Simulation summary

| crystal | system | functional | remark | result |
|---|---|---|---|---|
| bilayer of WSSe (Se-W-S from the bottom) on WSSe (S-W-Se from the bottom) sliding from AbA BcB to AbA CaC stacking | sites lettered from the bottom, anions in capitals | optB86b-vdW | not checked against measurements; sensitive to the choice of valence shells | interlayer adhesion energy 24.51 meV/Å^2; sliding barrier ΔE 13.89 meV per unit cell; E_barrier/A for interlayer sliding 1.536 meV/Å^2; max. interlayer shear stress 416 MPa |
| HF on Al-terminated RuAl(100) | - | rev-vdW-DF2 | some starts fell apart, so it may be short-lived | ΔE_ZPE,ads 0.03 eV; Bader charge on the adsorbate (net) -0.19 e; adsorbate-induced work function change, one adsorbate per 1.07 nm² 0.50 eV; upper end of the adsorbate's harmonic vibrational spectrum 3075 cm-1 |